First-principles data

- Co1 Rh1 (space group R$\bar{3}$m), (10$\bar{1}$0) surface plane, 4.6 Å thin film: r2SCAN density of states within about 0.2 eV of the Fermi level 0.891 states/eV per atom, spin polarisation near the Fermi level -60.68 %, largest spin moment on one atom 2.247 μB
- fcc elemental ruthenium, (111) surface plane, 13.0 Å thin film: PBEsol density of states within about 0.2 eV of the Fermi level 1.260 states/eV per atom
- Mo$_2$N (dimolybdenum nitride) (space group R$\bar{3}$m), (11$\bar{2}$0) surface plane, 7.2 Å thin film: RPBE density of states within about 0.2 eV of the Fermi level 0.858 states/eV per atom
- Ge1 Si1 W1 (space group P4/mmm), (110) surface plane, 4.6 Å thin film: PBEsol (remark: doubtful) density of states within about 0.2 eV of the Fermi level 0.650 states/eV per atom
- Co3 Ni2 Si10 (space group C2/m), (100) surface plane, 10.9 Å thin film: PBEsol density of states within about 0.2 eV of the Fermi level 0.380 states/eV per atom
- C40 NbSi2 (space group P6222): LDA density of states within about 0.2 eV of the Fermi level 0.368 states/eV per atom
- InBi, (100) film, about 10 Å thick, with As for the outermost Bi: LDA density of states within about 0.2 eV of the Fermi level 0.304 states/eV per atom
- As2 Cr1 Mn1, (010) surface slab, roughly 12 angstroms thick, using the ordered phase's crystallographic axes, outermost chromium atoms replaced by molybdenum: revPBE density of states within about 0.2 eV of the Fermi level 0.749 states/eV per atom, spin polarisation near the Fermi level 3.29 %, largest spin moment on one atom 2.075 μB
- Ni$_3$Si (trinickel silicide) (space group Pm$\bar{3}$m), (111) surface plane, 10.1 Å thin film: LDA density of states within about 0.2 eV of the Fermi level 0.954 states/eV per atom
- α-elemental bismuth, (11$\bar{2}$0) surface plane, 13.7 Å thin film: LDA density of states within about 0.2 eV of the Fermi level 0.321 states/eV per atom
- Ag (metallic silver), (111) surface plane, 4.7 Å thin film: PBE+D3(BJ) (remark: doubtful) density of states within about 0.2 eV of the Fermi level 0.300 states/eV per atom
- Os (space group P63/mmc): PBE density of states within about 0.2 eV of the Fermi level 0.614 states/eV per atom, mean Fermi velocity 7.736 10⁵ m/s